Calculated properties

asymmetric-dimer Si$_{0.5}$Ge$_{0.5}$(100)-p(2×2) dosed from the pristine state to 9.8 adsorbed H per nm², reaction 1/2 H2(g) → H(surface), cell area 1.23 nm² by RPBE//r2SCAN+rVV10 (remark: r2SCAN+rVV10 missed its lab check on metals; a rebuilt layer, which a real surface needn't reach; one random arrangement of the alloy) => ΔE$_{r}$ averaged over coverage from 0 to this value -0.38 eV, mean ΔE$_{rxn}$ from 8.2 nm⁻² up to this coverage 0.06 eV
monoclinic hafnium(IV) oxide (No. 14), pair made of interstitial Cu and a substitutional In impurity at the Hf site, charge 0, atom: Cu with 5 O at 1.98 to 2.32 Å, 1 In at 2.46 Å and 2 Hf at 2.66 to 2.80 Å, part of the defect by r2SCAN meta-GGA => QTAIM atomic charge of Cu in the ground state 0.66 e
pristine (110) facet of W, ordered monolayer of the phosphonic acid C11H26NO3P (R-PO(OH)2 → RPO3H* + ½ H2, R = 11-aminoundecyl), surface density 4.04 molecules per nm², 2 in each cell by optB88-vdW on rev-vdW-DF2 geometries (remark: not checked against measurements) => energy of reaction per attached molecule starting from the unfunctionalised substrate and the gas (negative if downhill) -4.09 eV
m-zirconium(IV) oxide, substitutional Cu impurity at the Zr site, charge -1, atom: O with 3 Zr at 2.04 to 2.18 Å, 3.1 Å from the defect by r2SCAN ΔSCF (remark: such values missed their lab check; the ground state's spin is unsure) => oxygen 1s core-electron binding energy minus its value at the same site in the defect-free lattice -0.91 eV, O 1s binding energy minus its site-averaged value in the defect-free lattice -0.69 eV, initial-state component of the oxygen 1s XPS chemical shift, referenced to the same crystallographic site in the defect-free host -0.84 eV, screening contribution to the O 1s binding-energy shift with respect to the corresponding site in the pristine crystal -0.07 eV